Simulation summary

PBEsol on HSE06 geometries predicts that a pair made of interstitial Fe and a substitutional Au dopant in Si (charge 0, spin 3/2, about Cs symmetry, nucleus: Si with 4 Si at 2.34 to 2.40 Å and 1 Fe at 2.61 Å, 2.61 Å from the atom with the most spin) (remark: another electronic state than HSE06's; not a gapped ground state in this method; the isotropic part lacks core polarization) has a ²⁹Si isotropic hyperfine coupling constant of -6.15 MHz and a ²⁹Si anisotropic HFCC A$_{aniso}$ (A∥ = A$_{iso}$ + 2A_aniso) of 1.30 MHz.